{"compound": "orthorhombic Hf4NiN2(012)", "space_group": "Cmcm", "system": "spin-paired calculation", "method": "r²SCAN", "surface energy γ [J m⁻²]": 2.25}
{"compound": "rhombohedral Hf4N3(01-15)", "space_group": "R-3m", "method": "r²SCAN", "surface energy γ [J m⁻²]": 1.85}